Relaxed structures from a DFT study of V on Al's site at the threading screw (c-type) dislocation in AlN (P63mc)

They can include metastable forms and reference structures, such as a clean host or a free molecule. Learned potentials proposed many of the starting structures, and made any amorphous part.

The defect in the dipole's cell (Al335N336V, net moment 2 μB), relaxed in r2SCAN:
672
Lattice="17.0646 -18.8737 2.4891 20.2065 18.8737 -2.4891 0 0 9.9566" pbc="T T T"
N 26.642 11.683 -1.419
N 17.375 11.671 -1.336
N 15.837 14.327 -1.33
N 20.456 11.692 -1.21
N 23.55 11.693 -1.238
N 18.903 14.406 -1.11
N 22 14.404 -1.055
Al 14.232 9.881 -1.024
Al 26.671 9.88 -0.874
Al 15.805 7.217 -0.825
Al 17.353 9.881 -0.769
Al 15.795 12.54 -0.833
N 20.439 17.11 -0.804
Al 25.122 7.185 -0.746
Al 20.454 9.887 -0.657
Al 23.562 9.886 -0.692
Al 25.116 12.579 -0.678
Al 17.354 4.501 -0.556
Al 18.905 7.187 -0.648
Al 22.013 7.187 -0.621
Al 18.896 12.585 -0.63
Al 22.005 12.584 -0.579
Al 20.463 4.494 -0.465
Al 23.583 4.488 -0.518
Al 17.331 15.275 -0.531
Al 20.445 15.279 -0.398
Al 18.914 1.807 -0.229
Al 22.031 1.804 -0.218
N 4.91 4.507 -0.11
N 31.166 1.851 0.007
Al 23.543 -0.882 0.122
Al 1.79 0.886 0.083
Al 4.89 0.884 0.086
Al 35.945 0.884 0.126
N 7.978 4.612 0.095
Al 14.128 -0.924 0.2
Al 7.935 0.928 0.248
Al 32.753 0.927 0.25
N 9.332 2.071 0.17
N 32.826 4.516 0.209
Al 26.594 -0.912 0.308
N 9.598 7.204 0.402
Al 15.774 -3.579 0.496
Al 25.086 -3.592 0.54
Al 6.45 3.595 0.479
N 11.156 9.889 0.546
N 11.068 -4.498 0.6
N 11.159 4.499 0.588
N 29.78 -4.516 0.677
Al 29.704 -1.438 0.698
Al 11.064 1.497 0.67
N 29.71 4.502 0.683
Al 12.67 -3.527 0.824
Al 7.978 6.346 0.807
N 12.711 7.2 0.76
Al 26.606 -6.343 0.901
Al 31.308 3.528 0.901
Al 9.446 3.768 0.881
N 28.189 7.192 0.88
N 14.259 9.894 0.877
Al 28.088 -3.754 0.975
N 31.487 -1.955 1.045
N 12.876 1.957 1.039
N 26.633 9.878 1.025
N 7.975 -4.485 1.054
N 14.285 4.549 1.097
N 26.627 4.48 1.124
N 15.82 7.207 1.076
N 17.362 9.898 1.13
N 15.803 12.601 1.062
Al 11.132 -6.283 1.179
N 9.558 -1.737 1.22
Al 11.118 6.299 1.167
N 25.087 7.185 1.151
N 20.451 9.895 1.244
N 23.542 9.895 1.208
N 25.088 12.596 1.224
Al 9.573 -8.989 1.319
Al 29.74 -6.309 1.271
N 4.896 -4.475 1.343
N 28.21 1.718 1.276
N 17.352 4.47 1.344
Al 29.78 6.28 1.282
N 18.905 7.18 1.252
N 21.999 7.182 1.28
Al 12.674 8.993 1.318
N 18.902 12.609 1.27
N 21.995 12.603 1.321
N 20.451 4.47 1.437
N 23.551 4.472 1.385
N 17.342 15.317 1.361
Al 9.563 -3.619 1.511
N 6.422 -1.774 1.525
Al 28.222 8.981 1.466
Al 14.223 11.684 1.47
N 20.442 15.306 1.5
Al 8.015 -6.3 1.55
Al 31.32 -3.666 1.599
N 34.391 -1.744 1.615
N 15.777 1.746 1.58
N 25.084 1.768 1.578
Al 28.215 3.601 1.569
Al 12.707 3.677 1.558
Al 14.239 6.34 1.574
Al 26.667 6.292 1.637
Al 15.789 9.003 1.619
N 3.341 -1.768 1.664
N 18.891 1.765 1.673
N 21.999 1.766 1.684
Al 25.107 8.981 1.717
Al 17.337 11.689 1.741
Al 26.65 11.652 1.663
Al 15.76 14.392 1.718
Al 17.339 6.293 1.812
Al 18.895 8.987 1.797
Al 22.002 8.988 1.832
Al 23.552 11.683 1.839
Al 6.463 -3.609 1.913
Al 15.778 3.604 1.915
Al 20.45 6.29 1.912
Al 23.559 6.291 1.862
Al 20.443 11.688 1.866
N 17.313 -0.932 1.994
N 20.439 -0.926 1.987
N 23.549 -0.933 2.028
N 1.788 0.926 1.984
N 4.893 0.931 1.992
N 35.937 0.934 2.022
Al 25.118 3.606 1.966
Al 18.874 14.388 1.966
Al 21.993 14.381 2.021
Al 3.351 -3.599 2.071
N 14.104 -0.977 2.121
N 7.94 0.941 2.113
Al 18.892 3.598 2.076
Al 22.005 3.598 2.092
Al 7.876 -0.886 2.222
N 26.608 -0.942 2.182
Al 32.764 -0.939 2.222
Al 10.668 -0.719 2.201
Al 14.144 0.944 2.187
N 32.735 0.98 2.172
N 18.862 -14.375 2.328
N 18.879 -3.611 2.264
N 21.995 -3.612 2.286
Al 4.884 -0.91 2.332
Al 29.346 0.731 2.254
Al 17.325 0.909 2.338
Al 26.553 0.895 2.275
Al 20.422 17.072 2.267
N 15.739 -14.371 2.42
N 20.434 -6.294 2.444
N 15.758 -3.618 2.391
N 25.106 -3.618 2.444
Al 1.787 -0.908 2.369
Al 35.941 -0.906 2.365
Al 20.442 0.909 2.373
Al 23.543 0.91 2.366
N 10.971 0.997 2.431
N 6.469 3.621 2.385
N 17.313 -11.686 2.513
N 20.425 -11.678 2.484
N 18.875 -8.988 2.521
N 17.322 -6.298 2.494
N 23.549 -6.3 2.545
N 29.642 -0.996 2.502
N 23.522 -11.647 2.606
N 15.767 -8.999 2.632
N 21.983 -8.977 2.556
N 14.199 -11.672 2.691
N 25.102 -8.994 2.74
N 14.21 -6.336 2.692
N 12.64 -3.68 2.73
Al 15.75 -1.768 2.73
Al 18.88 -1.781 2.669
Al 21.992 -1.781 2.69
Al 3.343 1.782 2.67
N 9.551 3.696 2.74
N 8.023 6.326 2.707
N 26.652 -6.317 2.802
N 28.183 -3.665 2.848
Al 25.084 -1.782 2.819
Al 6.428 1.785 2.772
Al 34.378 1.771 2.773
N 31.284 3.687 2.804
Al 17.31 -15.294 2.87
Al 20.415 -15.295 2.852
N 12.642 -8.988 2.886
Al 20.435 -4.477 2.919
Al 14.203 -15.291 3.037
Al 18.873 -12.597 3.031
N 11.075 -11.674 2.995
Al 17.334 -4.478 2.97
Al 23.537 -4.481 3.01
Al 9.49 1.849 3.045
Al 4.903 4.485 2.965
Al 15.77 -12.594 3.132
Al 21.968 -12.587 3.079
Al 17.333 -9.897 3.144
Al 20.427 -9.887 3.109
Al 18.884 -7.183 3.073
Al 21.979 -7.176 3.103
N 11.084 -6.299 3.08
Al 28.162 -1.822 3.133
N 11.159 6.276 3.068
Al 23.515 -9.871 3.226
N 9.533 -8.986 3.217
Al 15.792 -7.203 3.194
N 29.777 -6.283 3.171
Al 14.246 -4.536 3.177
Al 7.974 4.521 3.226
N 29.736 6.305 3.183
N 12.71 8.971 3.218
Al 14.229 -9.888 3.324
Al 25.073 -7.196 3.286
Al 26.605 -4.513 3.304
Al 12.729 -1.956 3.315
Al 32.887 4.539 3.252
Al 12.668 -12.582 3.377
N 9.421 -3.723 3.38
Al 31.368 1.968 3.391
N 28.074 3.72 3.445
N 28.191 8.993 3.366
N 14.265 11.671 3.368
Al 26.633 -9.88 3.477
Al 12.68 -7.199 3.477
N 7.954 -6.328 3.451
N 31.291 -3.522 3.504
N 12.675 3.523 3.456
N 14.253 6.271 3.469
N 26.611 6.329 3.539
Al 9.565 7.19 3.473
N 15.811 8.975 3.517
Al 11.122 -9.894 3.622
Al 28.186 -7.191 3.59
N 25.081 8.995 3.617
Al 11.124 9.885 3.626
N 17.367 11.679 3.638
N 26.633 11.672 3.565
N 15.834 14.378 3.604
Al 11.101 -4.51 3.666
Al 11.075 4.494 3.685
Al 29.746 4.513 3.749
N 17.353 6.267 3.711
N 18.907 8.975 3.696
N 21.997 8.984 3.734
N 23.545 11.7 3.74
Al 9.566 -7.206 3.836
Al 29.709 -4.501 3.762
N 6.423 -3.576 3.823
N 10.963 -1.376 3.797
N 15.793 3.561 3.806
N 20.449 6.271 3.812
N 23.539 6.277 3.764
Al 12.665 7.187 3.849
N 20.453 11.693 3.768
N 29.614 1.373 3.859
N 25.08 3.574 3.876
N 18.9 14.404 3.869
N 22.001 14.407 3.923
N 3.332 -3.571 3.97
N 18.894 3.57 3.974
N 21.991 3.57 3.992
Al 28.218 7.204 3.95
Al 14.229 9.88 3.956
N 7.898 -0.869 4.069
N 32.739 -0.869 4.144
N 14.136 0.866 4.102
N 26.562 0.867 4.129
Al 26.662 9.878 4.108
Al 15.792 12.57 4.125
Al 7.963 -4.593 4.17
Al 9.284 -2.054 4.205
N 4.871 -0.877 4.232
N 17.32 0.876 4.231
Al 14.204 4.486 4.15
Al 26.619 4.588 4.241
Al 15.781 7.188 4.152
Al 25.095 7.216 4.234
Al 17.342 9.881 4.205
N 20.448 17.11 4.169
Al 31.07 -1.751 4.254
N 1.778 -0.878 4.269
N 35.928 -0.873 4.259
N 20.439 0.878 4.272
N 23.533 0.874 4.266
Al 12.475 1.767 4.262
Al 27.951 2.056 4.273
Al 18.89 7.186 4.327
Al 20.447 9.888 4.321
Al 23.552 9.897 4.287
Al 18.893 12.584 4.347
Al 25.114 12.583 4.301
Al 4.894 -4.502 4.421
Al 17.322 4.491 4.419
Al 21.999 7.193 4.358
Al 22.002 12.588 4.4
Al 17.335 15.278 4.448
Al 20.442 4.495 4.513
Al 23.548 4.5 4.463
N 15.816 -1.823 4.626
N 18.909 -1.81 4.568
N 22.029 -1.809 4.591
Al 34.325 -1.794 4.644
N 3.371 1.809 4.571
Al 15.719 1.801 4.6
Al 20.447 15.28 4.577
Al 3.333 -1.806 4.747
Al 6.423 -1.808 4.661
N 25.183 -1.808 4.722
N 6.51 1.808 4.673
Al 18.874 1.805 4.742
Al 25.081 1.809 4.709
N 34.436 1.83 4.669
N 17.307 -15.259 4.77
N 20.421 -15.261 4.753
N 20.454 -4.496 4.82
Al 21.99 1.805 4.767
N 14.188 -15.252 4.933
N 18.876 -12.577 4.931
N 17.341 -4.505 4.869
N 23.58 -4.497 4.915
N 9.692 1.855 4.902
N 4.934 4.497 4.868
N 15.759 -12.572 5.032
N 21.985 -12.57 4.98
N 17.331 -9.894 5.044
N 20.438 -9.882 5.01
N 18.89 -7.192 4.974
N 22.003 -7.185 5.005
N 23.545 -9.874 5.125
N 15.792 -7.224 5.093
N 14.272 -4.611 5.073
N 12.917 -2.071 5.147
N 28.439 -1.799 5.054
Al 17.36 -0.883 5.066
Al 20.461 -0.884 5.064
Al 23.582 -0.88 5.109
Al 1.809 0.886 5.061
Al 4.926 0.881 5.075
Al 35.981 0.887 5.095
N 8.055 4.513 5.117
N 32.9 4.617 5.149
Al 17.299 -17.09 5.172
N 14.211 -9.874 5.223
N 25.116 -7.198 5.184
N 26.699 -4.506 5.196
Al 14.314 -0.928 5.226
Al 26.767 -0.89 5.238
Al 8.121 0.922 5.177
N 31.542 2.078 5.223
N 12.65 -12.534 5.268
Al 18.899 -3.577 5.343
Al 32.94 0.941 5.289
Al 18.868 -14.395 5.406
N 26.669 -9.89 5.376
N 12.651 -7.201 5.38
Al 22.005 -3.578 5.364
N 9.611 7.191 5.371
Al 15.765 -14.394 5.498
N 11.091 -9.883 5.523
N 28.235 -7.204 5.488
Al 20.441 -6.275 5.522
Al 15.799 -3.595 5.458
Al 25.112 -3.576 5.537
Al 6.474 3.578 5.473
N 11.158 9.877 5.525
Al 17.331 -11.696 5.59
Al 20.425 -11.688 5.562
Al 18.885 -8.985 5.598
Al 21.979 -8.975 5.637
Al 17.345 -6.285 5.568
Al 23.543 -6.277 5.626
N 11.09 -4.497 5.566
Al 11.185 -1.499 5.649
N 11.18 4.496 5.579
N 29.729 4.514 5.648
Al 23.513 -11.671 5.693
Al 15.797 -9.001 5.712
N 9.537 -7.196 5.737
N 29.811 -4.515 5.657
Al 29.836 1.437 5.737
N 12.707 7.185 5.746
Al 14.233 -11.672 5.764
Al 25.083 -8.987 5.817
Al 14.271 -6.346 5.785
Al 9.578 3.525 5.802
Al 8.017 6.291 5.778
Al 26.645 -6.293 5.873
Al 12.803 -3.768 5.859
Al 28.219 -3.549 5.898
Al 31.432 3.764 5.941
N 28.187 7.211 5.852
N 14.263 9.876 5.855
Al 12.679 -8.992 5.963
N 9.373 -1.956 6.017
N 14.273 4.482 6.033
N 15.814 7.184 6.048
N 26.643 9.902 6.007
N 15.84 12.549 6.026
Al 11.124 -11.677 6.08
Al 11.13 -6.298 6.144
N 7.963 -4.548 6.074
N 28.026 1.953 6.085
N 26.619 4.549 6.146
N 25.083 7.209 6.135
N 17.369 9.875 6.104
N 12.69 1.736 6.198
Al 11.115 6.279 6.157
Al 29.778 6.305 6.249
N 18.908 7.175 6.229
N 20.455 9.892 6.223
N 23.545 9.904 6.187
N 18.914 12.598 6.249
N 25.101 12.609 6.2
Al 9.574 -8.989 6.294
Al 29.74 -6.295 6.262
N 4.895 -4.468 6.321
N 31.324 -1.755 6.257
N 17.353 4.472 6.322
N 22 7.183 6.259
Al 12.676 8.981 6.296
N 22.004 12.605 6.3
N 20.455 4.469 6.415
N 23.551 4.471 6.363
Al 28.228 8.998 6.445
Al 14.239 11.664 6.438
N 17.372 15.302 6.356
Al 9.541 -3.677 6.536
Al 31.314 -3.644 6.546
N 34.412 -1.758 6.549
N 15.826 1.773 6.504
Al 12.685 3.616 6.489
Al 14.234 6.296 6.528
N 20.462 15.305 6.477
Al 8.009 -6.339 6.552
N 3.355 -1.764 6.649
N 6.471 -1.745 6.557
N 25.124 1.748 6.605
N 18.908 1.768 6.644
Al 28.201 3.673 6.61
Al 26.663 6.338 6.64
Al 15.79 8.984 6.592
Al 26.674 11.687 6.642
N 22.015 1.764 6.668
Al 25.111 9.002 6.7
Al 17.358 11.657 6.72
Al 15.833 14.297 6.724
Al 17.342 6.292 6.79
Al 23.562 6.293 6.841
Al 18.902 8.978 6.775
Al 22.007 8.989 6.811
Al 20.455 11.683 6.845
Al 23.563 11.691 6.817
Al 6.469 -3.603 6.892
V 29.8 -0.895 6.869
Al 15.785 3.607 6.892
Al 25.125 3.606 6.947
Al 20.454 6.288 6.891
Al 18.904 14.377 6.946
N 17.357 -0.931 6.972
N 20.464 -0.926 6.965
N 23.587 -0.934 7.004
N 1.812 0.927 6.962
N 4.936 0.932 6.971
N 35.976 0.937 6.999
Al 22.011 14.381 7
N 17.319 -17.06 7.071
Al 3.355 -3.596 7.053
N 26.78 -0.97 7.143
N 14.309 -0.942 7.091
N 8.146 0.977 7.098
N 32.928 0.959 7.147
Al 18.898 3.599 7.051
Al 22.011 3.597 7.074
N 18.895 -3.611 7.244
Al 8.104 -0.945 7.165
Al 32.928 -0.863 7.241
Al 11.58 0.718 7.179
Al 14.372 0.885 7.201
Al 26.752 0.957 7.236
Al 20.461 17.071 7.25
N 18.877 -14.375 7.306
N 22.009 -3.613 7.263
Al 1.802 -0.907 7.348
Al 4.921 -0.908 7.314
Al 35.963 -0.904 7.338
Al 17.364 0.91 7.312
N 15.763 -14.363 7.398
N 20.442 -6.297 7.423
N 15.781 -3.62 7.364
N 25.126 -3.617 7.431
N 11.279 -0.998 7.408
Al 20.46 0.909 7.351
Al 23.577 0.909 7.351
N 6.49 3.617 7.369
N 17.324 -11.682 7.491
N 20.436 -11.683 7.463
N 18.882 -8.989 7.499
N 21.992 -8.986 7.536
N 17.332 -6.3 7.47
N 23.556 -6.3 7.525
N 29.872 0.933 7.531
N 23.546 -11.679 7.589
N 15.777 -8.989 7.612
Al 3.368 1.782 7.645
N 14.222 -11.641 7.664
N 25.106 -9.005 7.715
N 14.227 -6.323 7.685
N 12.698 -3.695 7.718
Al 18.907 -1.781 7.651
Al 22.015 -1.782 7.666
Al 6.499 1.767 7.708
N 9.608 3.678 7.708
N 8.036 6.334 7.67
Al 17.325 -15.293 7.849
Al 20.431 -15.296 7.829
N 26.66 -6.343 7.764
N 28.227 -3.705 7.794
Al 15.821 -1.785 7.751
Al 25.141 -1.765 7.761
Al 34.442 1.79 7.796
N 31.33 3.673 7.8
N 12.647 -8.977 7.864
Al 17.347 -4.483 7.945
Al 20.446 -4.479 7.897
Al 4.914 4.477 7.947
Al 14.226 -15.274 8.002
Al 18.881 -12.597 8.01
N 11.088 -11.657 7.983
N 11.089 -6.273 8.045
Al 23.547 -4.479 7.992
Al 12.759 -1.85 8.024
Al 15.781 -12.585 8.107
Al 21.979 -12.597 8.061
Al 17.339 -9.894 8.124
Al 20.433 -9.891 8.088
Al 18.891 -7.185 8.052
Al 21.986 -7.182 8.082
Al 31.362 1.808 8.092
N 11.163 6.296 8.059
N 29.74 6.279 8.149
Al 23.526 -9.891 8.202
N 9.538 -8.966 8.196
Al 15.803 -7.197 8.182
N 29.783 -6.31 8.162
Al 14.275 -4.52 8.204
Al 26.624 -4.546 8.243
Al 8.002 4.534 8.155
N 12.713 8.98 8.196
Al 14.24 -9.869 8.305
Al 25.077 -7.208 8.257
Al 9.519 1.955 8.293
Al 32.906 4.512 8.274
N 28.196 8.98 8.345
N 14.268 11.667 8.339
Al 12.706 -12.528 8.365
N 7.995 -6.269 8.447
N 31.428 -3.715 8.417
N 9.573 -3.523 8.434
Al 28.141 -1.976 8.364
N 12.827 3.722 8.359
N 14.294 6.326 8.43
Al 26.635 -9.895 8.453
Al 12.684 -7.187 8.451
N 28.232 3.509 8.505
N 26.653 6.269 8.535
Al 9.566 7.192 8.456
N 15.823 8.991 8.493
Al 11.125 -9.876 8.604
Al 28.188 -7.204 8.572
Al 11.147 4.507 8.644
N 25.096 8.979 8.598
Al 11.122 9.878 8.604
Al 11.173 -4.493 8.663
Al 29.767 -4.522 8.732
N 29.887 -1.293 8.74
Al 29.818 4.489 8.746
N 17.367 6.275 8.693
N 23.554 6.267 8.74
N 18.916 8.973 8.677
N 22.005 8.98 8.712
Al 9.584 -7.185 8.827
N 6.455 -3.561 8.784
N 11.286 1.375 8.776
N 15.826 3.575 8.802
N 25.114 3.557 8.837
N 20.461 6.27 8.791
Al 12.681 7.2 8.815
Al 28.235 7.187 8.94
N 3.354 -3.57 8.951
N 14.351 0.868 9.048
N 18.917 3.571 8.951
N 22.014 3.569 8.973
Al 8.044 -4.486 9.128
N 8.111 -0.865 9.08
N 32.961 -0.853 9.089
N 26.774 0.853 9.143
Al 14.285 4.591 9.149
Al 31.546 -2.006 9.173
Al 9.77 -1.768 9.241
N 1.809 -0.878 9.246
N 4.928 -0.875 9.207
N 35.986 -0.873 9.238
N 17.378 0.877 9.212
N 23.59 0.874 9.244
Al 12.964 2.052 9.183
Al 26.706 4.473 9.197
N 20.47 0.879 9.251
Al 28.506 1.707 9.257
Al 4.926 -4.49 9.396
N 3.344 1.811 9.544
Al 6.529 -1.801 9.578
N 18.88 -1.808 9.552
N 21.999 -1.811 9.565
N 6.434 1.824 9.604
Al 15.824 1.807 9.64
Al 25.195 1.796 9.63
N 17.319 -15.258 9.75
N 20.434 -15.261 9.729
Al 3.373 -1.804 9.718
N 15.74 -1.808 9.653
N 25.097 -1.822 9.659
Al 34.428 -1.799 9.671
N 34.36 1.816 9.698
N 17.315 -4.497 9.848
N 20.438 -4.496 9.798
N 14.209 -15.247 9.905
N 18.877 -12.575 9.91
N 23.553 -4.506 9.892
N 12.558 -1.856 9.881
N 15.763 -12.566 10.008
N 21.988 -12.577 9.96
N 17.323 -9.884 10.024
N 20.434 -9.883 9.988
N 18.878 -7.189 9.953
N 21.99 -7.189 9.982
Al 20.441 -0.884 10.043
N 23.538 -9.882 10.1
N 15.767 -7.195 10.079
N 26.621 -4.607 10.141
N 14.194 -4.514 10.095
Al 17.323 -0.881 10.055
Al 17.323 -17.089 10.153
N 14.207 -9.872 10.205
N 25.091 -7.228 10.157
N 27.997 -2.066 10.194
N 12.66 -12.552 10.264
N 12.637 -7.193 10.349
Al 18.882 -3.577 10.321
Al 21.988 -3.578 10.342
Al 18.877 -14.394 10.384
N 26.665 -9.893 10.355
Al 15.776 -14.386 10.473
Al 20.427 -11.689 10.54
N 11.09 -9.885 10.502
N 28.221 -7.213 10.474
Al 20.432 -6.275 10.5
Al 17.331 -11.69 10.569
Al 18.881 -8.982 10.577
Al 21.975 -8.978 10.612
Al 17.333 -6.277 10.551
Al 23.531 -6.285 10.6
Al 23.517 -11.676 10.662
Al 15.786 -8.985 10.692
N 9.54 -7.191 10.724
Al 14.237 -11.673 10.75
Al 25.072 -9.003 10.795
Al 14.23 -6.293 10.757
Al 12.676 -8.984 10.942
Al 11.124 -11.683 11.053
N 17.292 -17.062 12.055
